DFT results

Calculations on an O atom (bonded to 1 Ga and 2 Zn at 1.82 to 1.92 Å) in amorphous Ga-Zn oxide (Ga:Zn = 1:2) (defect-free, quenched sample 1) with r2SCAN with semicore states (remark: such values missed their lab check; a learned potential made the glass) yield a ¹⁷O QCC (C_Q) of 4.99 MHz.

Calculations on the gas-phase reaction CHCCHCCCHCHO → CHCCHCCCH + HCO with a collision-limit estimate on PBE0-D3(BJ) with Lindemann falloff (remark: not checked against measurements) yield a log10 of an upper bound on the rate constant in s⁻¹ at 300 °C, in 100 Pa of N₂ of -10.8.

Calculations on an O atom (bonded to 1 Ga and 2 Zn at 1.83 to 1.92 Å) in amorphous oxide with a metal composition of In:Ga:Zn = 1:3:6 (pristine, quenched model 1) with r2SCAN with semicore states (remark: such values missed their lab check; a learned potential made the glass) yield a ¹⁷O QCC (C_Q) of 4.42 MHz.

With RPBE//r2SCAN+rVV10, we obtain for the reaction Hf(CH3)3* + F* + CH4(g) → Hf(CH3)4* + HF(g) at a top Hf atom (originally bonded to 6 F) on amorphous HfOF2 (1.39 nm² cell) (remark: not checked against measurements; one site of one small amorphous model) a reaction energy of the ligand's uptake of 3.00 eV.

Calculations on TiF₄/α-Al₂O₃(0001) (clean surface) (associative (non-dissociative) adsorption at 0.73 nm⁻²) with r2SCAN+rVV10 (remark: partly dissociated, with a bond stretched by over 18%) yield a distortion energy of the surface on adsorption of 2.36 eV, an adsorbate deformation energy of 5.53 eV, an interaction energy of adsorbate and substrate frozen in their adsorbed geometries of -12.44 eV, a change in nonlocal dispersion energy on adsorption of -0.36 eV, an adsorption ΔZPE of 0.07 eV and a highest adsorbate harmonic frequency of 762 cm^-1.

With PBE0-D3(BJ), we obtain for the gas-phase reaction cyclo[C(CH3)CH2CH2CH2CH] → MeCpH + H2 (MeCpH: 1-methylcyclopentadiene) (remark: not checked against measurements) a molar enthalpy of reaction at 298 K of 115.3 kJ mol⁻¹ and a reaction entropy ΔS at T = 298 K and p = 1 bar of 116 J/(mol K).

Calculations on Si–O bond cleavage in SiF₃-OSi(OH)₃ (a cluster model of SiO₂) by H₃PO₄ together with H₃O⁺ in aqueous solution (associative mechanism, not the lowest pathway located, 3 additional explicit waters, preformed etchant complex at 1 mol/L) with ωB97M-V/SMD//B3LYP-D4 (remark: this method missed its lab check) yield a Gibbs free energy barrier at 25 °C (largest rise from the reactants or any preceding minimum) of 53.1 kJ mol⁻¹.

With r2SCAN+rVV10, we obtain for a single W adatom on the Cu_0.75Si_0.25 top layer of Cu(100) (remark: functionals disagree on its spin; the added element's arrangement is assumed) a shortest distance to an Cu atom at the transition state of the lowest-barrier hop of 2.43 angstrom, a height above the topmost atom of the clean surface at the saddle point of the lowest-barrier hop of 1.89 angstrom, a net Bader charge at the saddle point of the lowest-energy hopping path of 0.26 e and an absolute Hirshfeld spin moment of the adatom at the saddle point of the easiest hop of 4.02 Bohr magnetons.